Calculated properties

compound; space group; case; functional; result
CrB-type NiHf; -; -; r2SCAN meta-GGA; mean atomic volume 16.0 Å3/atom
NaCl-type ZrSe; -; -; r2SCAN meta-GGA; computed E_gap 0.00 eV
BiBaK; No. 62; -; a learned potential, Reuss's bound at 300 K, on a structure that the potential relaxed and DFT didn't; Reuss bulk modulus at 300 K from a machine-learning interatomic potential 19 GPa
In2CdSiP4; No. 121; -; r2SCAN meta-GGA; mean atomic volume 23.4 Å3/atom
RhMg2; No. 139; -; DFT (PBEsol); "lowest principal resistivity ρ_min at 300 K (phonon scattering only) 5.33 μΩ cm; ρ_max/ρ_min over crystal directions 1.34; electron-phonon resistivity at 77 K in the Ziman approximation 1.01 μΩ cm; temperature coefficient of resistivity (TCR) due to electron-phonon scattering at 300 K 0.37 % per K; Drude transport lifetime τ_tr at T = 300 K 25.9 fs; Drude plasma frequency ω_p from PBEsol 5.43 eV"
KB5C; No. 6; -; r2SCAN meta-GGA; net magnetization 0.00 μ_B/atom
Be2Li3I7; No. 12; -; r2SCAN meta-GGA; net magnetization 0.00 μ_B/atom
VNaO3; No. 8; -; r2SCAN meta-GGA; net magnetization 0.00 μ_B/atom
CaPd2As2; I4/mmm; -; r2SCAN meta-GGA; "spectral bandwidth of optical hyperbolicity 0.16 eV; CIELAB chroma 6; L* 75; a* (CIE 1976 L*a*b*) 3; b* value 6; minimum ħω_p over polarizations 4.40 eV"
TlSmS2; R-3m; -; r2SCAN+rVV10; "volumetric mass density 6.46 g/cc; decomposition energy ΔE_d (compound minus competing phases) -19 meV/atom"
Tl2PdNa; No. 123; -; r2SCAN meta-GGA; computed E_gap 0.00 eV
T2-Al2MgC2; No. 164; gap: HSE06, wavelength: 589, thickness: 500; r2SCAN with independent particles and HSE06's gap; high-frequency dielectric constant ε_∞ in the independent-particle approximation 6.91
YAlC; Cmcm; -; r2SCAN+rVV10; "solar absorptivity of a planar surface 57 %; Q_LSP (−ε′/ε″) at 633 nm 0.00; reflectance (633 nm) 40 %; visible light transmission (VLT) at 10 nm film thickness 33 %; variation of reflectance R with polarisation at 633 nm 4 points"
CdNi6MgN2; No. 225; -; r2SCAN meta-GGA; mean atomic volume 11.0 Å3/atom
RbBS4; C2/c; -; r2SCAN+rVV10; net magnetization 0.00 μ_B/atom
Sr3BC2H; No. 123; -; HSE06 hybrid DFT; net magnetization 0.00 μ_B/atom
NiLiN; No. 123; -; r2SCAN+rVV10, from the optical spectrum; plasma frequency ω_p of the free electrons 3.11 eV
CuThSi; No. 187; -; r2SCAN meta-GGA; "site magnetic moment (max.) 0.17 μ_B; spontaneous magnetization 0.11 T; unsigned degree of spin polarisation at E_F 34 %; magnetic energy difference ΔE = E_other − E_FM (lowest-energy other order) 24 meV per magnetic atom"
Os3Nb; No. 221; -; DFT (PBEsol); "ξ_clean 51 nm; λ × mean-squared phonon energy 244 meV²; relative width of the superconducting gap distribution on the Fermi surface 45 %; London penetration depth λ_L in the clean limit 33 nm; logarithmic average phonon frequency ω_log 15.6 meV"
MoRuZn; I4mm; -; r2SCAN meta-GGA; mean atomic volume 14.2 Å3/atom
Nb3P2Se5; I4mm; -; r2SCAN meta-GGA; mean atomic volume 18.5 Å3/atom
AuKF2; No. 166; -; r2SCAN meta-GGA; "volumetric mass density 5.21 g/cc; decomposition energy ΔE_d (compound minus competing phases) 102 meV/atom; atomisation energy per atom 3.36 eV per atom"
TlAu(SeO4)2; C2/m; -; r2SCAN+rVV10; net magnetization 0.00 μ_B/atom
AlLi2NaAs2; No. 122; -; r2SCAN meta-GGA; formation energy per atom -0.73 eV per atom
ZnLi2GeS4; No. 31; -; r2SCAN meta-GGA; formation energy per atom -1.03 eV per atom
KV3O12SeTe; No. 173; -; r2SCAN meta-GGA; formation energy per atom -1.99 eV per atom
spinel CdLu2Se4; -; -; r2SCAN+rVV10, averaged at 300 K; mean hole effective mass m_h* 0.78 m0
BiSnNa2; No. 123; -; r2SCAN+rVV10, for the best-conducting or the mean polarisation; lowest plasmon energy for the most conductive or the average polarisation 3.59 eV
Cu2Rh2Sb; No. 166; -; r2SCAN+rVV10; formation energy per atom -0.12 eV per atom
BiOBr2; No. 12; -; r2SCAN+D4; mean atomic volume 24.5 Å3/atom
In3SbTe2; P-3m1; -; r2SCAN, from the optical spectrum; plasma frequency ω_p of the free electrons 5.63 eV
BSBr; No. 9; -; r2SCAN+D4; net magnetization 0.00 μ_B/atom